DFT results

crystal; case; functional; remark; result
Mn on the Ru site at the coincidence interface between RuAl(110) and O-terminated α-quartz SiO2(0001); substitutional at the Ru site under greatest compression, 1.26 nm² per solute, 10:6 supercell matching, rotation 0°, in-plane strain in SiO2 of 1.1% and -1%; r²SCAN; "not checked against measurements; an idealized interface, with no sites tried inside the SiO2; the partner has distorted; the host has moments that may be an artifact; the interface was relaxed in a higher electronic state"; segregation energy E_seg (zero: solute substituting in bulk RuAl, negative: bound) 0.02 eV
an adlayer of acac on Al/Ru-terminated RuAl(110); 1.77 nm² cell, acac: acetylacetonate; RPBE//rev-vdW-DF2; "not checked against measurements; the surface itself rearranges; a forced packing, past saturation"; average formation energy per adsorbate at a coverage of 4.5 nm⁻², relative to gas-phase CH4, H2O and H2 8.00 eV